Simulation summary

Calculations on the reaction [C5H7O2]* + MoO2Br2 → Br* + [C5H7O2]MoO2Br* at a full inhibitor layer of acetylacetone (enol) (bound by Hacac → C5H7O2* + ½ H2; 3.3 per nm²) on bare Mo(110) (1.54 nm² cell) with optB88-vdW//r2SCAN+rVV10 (remark: not checked against measurements) yield an energy of the adsorbed products relative to the separated reactants of -0.34 eV.

Calculations on the reaction C6H4N3* + H2O → benzotriazole + OH* at a full inhibitor layer of benzotriazole (bound by benzotriazole + NH2* → C6H4N3* + NH3; 3.4 per nm²) on a-Si3N4 with an areal density of 4.3 per nm² for NH2 and 4.3 per nm² for NH (surface cell area 1.16 nm²) with r2SCAN+rVV10 (remark: this method missed its lab check on layers' densities and losses; its edge-sharing tetrahedra may be unusually reactive; one patch of a glass that a learned potential made; the slab has a lower form) yield an energy of the adsorbed products relative to the separated reactants of -0.77 eV, a net reaction energy with reactants and products at infinite separation of -0.33 eV and a by-product desorption energy of 0.44 eV.

Calculations on the reaction AlH(hfac)* → Al(hfac)* + H* on Rh(111) (hfac: hexafluoroacetylacetonate) with RPBE//rev-vdW-DF2 (remark: this method puts whole depositions too far uphill) yield a surface reaction energy ΔE, each adsorbate in its own cell of 0.05 eV.

Calculations on the reaction [C2H5O]* + Ru(EtCp)2 → EtCp* + [C2H5O]Ru(EtCp) (Ru(EtCp)2 = bis(ethylcyclopentadienyl)ruthenium) at a full inhibitor layer of ethanol (bound by EtOH + OH* → C2H5O* + H2O; 5.4 per nm²), less one molecule per cell, on amorphous Al2O3 with 7.2 OH/nm² (surface cell area 1.11 nm²) with rev-vdW-DF2//r2SCAN+rVV10 (remark: not checked against measurements; one patch of a glass that a learned potential made; the slab has a lower form) yield a net reaction energy with reactants and products at infinite separation of 3.59 eV.

With PBE0-D3(BJ) on r2SCAN+rVV10 geometries, we obtain for the reaction Si-O + NH3 → Si-NH2 + H-O of one molecule with one Si-O bond in porous methylated silica glass (SiCOH) containing two CH3 groups per three Si (modeled by Si27C18O45H54) (one bond chosen for a low TS, 1.64 Å long, coordination 3 O + 1 C at the attacked Si and 2 Si at the leaving O, angle at that O 128°) (remark: the same calculation in r2SCAN+rVV10 missed its lab check on reaction energies; the glass is a bond-switching model) an energy of the product minus that of the free molecule plus the empty glass of 0.12 eV.

With r2SCAN+rVV10, we obtain for the reaction [C5H7O2]* + Ru(tmm)(CO)3 → [C5H7O2]Ru(tmm)(CO)2* + CO (Ru(tmm)(CO)3 = tricarbonyl(trimethylenemethane)ruthenium) at a full inhibitor layer of acetylacetone (enol) (bound by Hacac + OH* → C5H7O2* + H2O; 2.0 per nm²), less one molecule per cell, on amorphous TiO2 with 4.1 OH/nm² (surface cell area 1.46 nm²) (remark: not checked against measurements; one patch of a glass that a learned potential made) an energy of the adsorbed products relative to the separated reactants of 1.03 eV and a net reaction energy with reactants and products at infinite separation of 1.25 eV.

Calculations on the reaction chain-C6* → CCCCC* + C* on Ru/Si-terminated CsCl-type RuSi(110) (chain-C6: a chain of bare carbon atoms) with rev-vdW-DF2 (remark: not checked against measurements) yield a surface reaction energy ΔE, each adsorbate in its own cell of 0.64 eV.

With RPBE//rev-vdW-DF2, we obtain for the H-transfer step from adsorbed CNC(CH3)NC to the Ru(0001) surface, CNC(CH3)NC* → CNC(CH2)NC* + H* (remark: not checked against measurements) a surface reaction energy ΔE, each adsorbate in its own cell of 0.69 eV.

Calculations on the reaction O-H* + WF6 → O-WF5* + HF (first ligand exchange) on hydroxylated monoclinic ZrO2(-111), with 4.5 bridging OH per nm² (cell area 1.33 nm²) with RPBE//r2SCAN+rVV10 (remark: not checked against measurements; other bonds change too) yield a reaction energy after byproduct desorption, relative to the separated reactants of -0.86 eV, a reaction energy ΔEr before product desorption, referenced to the separated reactants of -1.09 eV and a gaseous product desorption energy of 0.23 eV.

Calculations on the reaction Ti(NH)Br4* → Ti(HBr)NBr3* on N/Ti-terminated TiN(100) with rev-vdW-DF2 (remark: this method puts whole depositions too far uphill) yield a surface reaction energy ΔE, each adsorbate in its own cell of 1.39 eV.

With RPBE//rev-vdW-DF2, we obtain for the reaction Al(N(CH3)2)3* + Ti(CH3)Cl3* → Al(N(CH3)2)3Cl* + Ti(CH3)Cl2* on Al-terminated γ-TiAl(110) (remark: this method puts whole depositions too far uphill; may include the slab's own magnetism) a surface reaction energy ΔE, each adsorbate in its own cell of 0.38 eV.

Calculations on the decomposition of the HBr adsorbate to Br and H adatoms on silicon-terminated tetragonal MoSi2(112) with optB88-vdW//rev-vdW-DF2 (remark: not checked against measurements) yield a surface reaction energy ΔE, each adsorbate in its own cell of -1.83 eV.

With RPBE//rev-vdW-DF2, we obtain for the reaction Ir(EtCp)(chd)* + O* → Ir(EtCp)* + cyclo[CH(O)CHCH2CH2CHCH]* on Ir(111) (chd: 1,3-cyclohexadiene) (remark: this method puts whole depositions too far uphill) a surface reaction energy ΔE, each adsorbate in its own cell of -1.87 eV.

Calculations on the β-Mo2N(001) surface reaction MoO2Cl2(ad) + H(ad) → MoO2Cl(ad) + HCl(ad) (Mo/N termination) with optB88-vdW//rev-vdW-DF2 (remark: this method puts whole depositions too far uphill) yield a surface reaction energy ΔE, each adsorbate in its own cell of 2.29 eV.

Calculations on the reaction SiHOH* → OH* + SiH* on Si-terminated Mo3Si(110) with rev-vdW-DF2 (remark: not checked against measurements) yield a surface reaction energy ΔE, each adsorbate in its own cell of 0.27 eV.

With rev-vdW-DF2, we obtain for the reaction Al(CH3CH(CH2)CH3)2I* → Al(CH3CH(CH2)CH3)I* + CH3CH(CH2)CH3* on Al-terminated θ-CuAl2(001) (remark: this method puts whole depositions too far uphill) a surface reaction energy ΔE, each adsorbate in its own cell of -0.14 eV.

Calculations on the reaction Ti(cyclo[CCHCHCHCH])Cl3* → TiCl3* + cyclo[CCHCHCHCH]* on Si-terminated C54-TiSi2(111) with rev-vdW-DF2 (remark: this method puts whole depositions too far uphill; the surface itself rearranges) yield a surface reaction energy ΔE, each adsorbate in its own cell of 0.33 eV.

Calculations on the etch step (*Si)3Si• + FNO(g) → (*Si)3SiF + NO(g) (the dangling bond taking F from FNO) on Si(111) surface with each topmost Si atom bonded to one H atom (cell area 1.15 nm²) with HSE06-D3(BJ)//r2SCAN+rVV10 with a ωB97M-V cluster correction (remark: not checked against measurements; other bonds change too) yield a reaction energy ΔEr (free reactants → free products) of -3.25 eV, a reaction energy before product desorption (relative to isolated reactants) of -3.74 eV and a desorption energy of the gas-phase product of 0.50 eV.

Calculations on the reaction O-H* + MoO2Br2 → O-MoO2Br* + HBr on OH-covered Cu2O(100) (5.6 bridging OH per nm²), a model for native Cu oxide (surface cell area 1.43 nm²) with r2SCAN+rVV10 (remark: not checked against measurements) yield an energy of the adsorbed products relative to the separated reactants of -1.05 eV, a net reaction energy with reactants and products at infinite separation of -0.57 eV and a by-product desorption energy of 0.48 eV.

With rev-vdW-DF2//r2SCAN+rVV10, we obtain for the reaction HfCl4 → HfCl3* + Cl* at a full inhibitor layer of butanethiol (bound by BuSH → C4H9S* + ½ H2; 6.1 per nm²), less one molecule per cell, on bare cobalt(0001) (surface cell area 1.47 nm²) (remark: not checked against measurements) an energy of the adsorbed products relative to the separated reactants of -0.23 eV.

Calculations on the surface reaction Rh(C2H5)Cl2(ads) + H(ads) → RhCl2(ads) + C2H6(ads) on Al/Rh-terminated RhAl(110) with rev-vdW-DF2 (remark: this method puts whole depositions too far uphill) yield a surface reaction energy ΔE, each adsorbate in its own cell of -0.38 eV.

Calculations on the reaction CH2C(CH2)N* → CH2CN* + CH2* on Si-terminated NiSi2(111) with RPBE//rev-vdW-DF2 (remark: not checked against measurements) yield a surface reaction energy ΔE, each adsorbate in its own cell of 1.10 eV.

With rev-vdW-DF2//r2SCAN+rVV10, we obtain for the reaction Mo(NMe2)4 → Mo(NMe2)3* + NMe2* (Mo(NMe2)4 = tetrakis(dimethylamido)molybdenum) at a full inhibitor layer of aniline (bound by aniline → C6H6N* + ½ H2; 2.0 per nm²) on bare tungsten(110) (surface cell area 1.48 nm²) (remark: not checked against measurements; a product has no bond to the surface, and might desorb) an energy of the adsorbed products relative to the separated reactants of 0.22 eV.

Calculations on the *Ta(NH)Br4 + *H → *Ta(NH)Br3 + *HBr step over N-terminated ε-phase TaN(10-11) with optB88-vdW//rev-vdW-DF2 (remark: this method puts whole depositions too far uphill) yield a surface reaction energy ΔE, each adsorbate in its own cell of 1.73 eV.